DFT results

| Formula | Space group | System | Method | Result |
|---|---|---|---|---|
| CaScCuSe<sub>3</sub> | P2<sub>1</sub>/m, no. 11 | - | HSE06 hybrid DFT | unit-cell edge length a 7.970 angstrom; b lattice parameter 3.902 angstrom; length of lattice vector c 8.821 angstrom; D<sub>calc</sub> 4.811 g cm⁻³; average distance from each atom to its closest neighbor 2.628 angstrom; cell angle beta (conventional cell) 104.1 ° |
| Zr<sub>5</sub>Pb<sub>3</sub>Sb | P6<sub>3</sub>/mcm, no. 193 | Pb-site Al (AlPb), 1 in every 12 substituted | r²SCAN+SOC | DOS within ~0.4 eV of E<sub>F</sub> 0.500 states/eV per atom |
| CuAl2AsSe2 | I-4m2 | - | vdW-DF2 | orientationally averaged effective hole mass (harmonic average) 0.334 mₑ |
| Cu<sub>6</sub>InO<sub>8</sub> | Fm-3m, no. 225 | - | SevenNet-l3i5 (machine-learned potential) | Hill shear modulus 35.84 GPa; Hill Young's modulus E<sub>H</sub> 99.06 GPa; elastic stiffness c11 187.0 GPa; elastic stiffness c12 116.0 GPa; elastic stiffness c44 36.08 GPa; Poisson's ratio ν<sub>H</sub> in the Hill approximation 0.382 |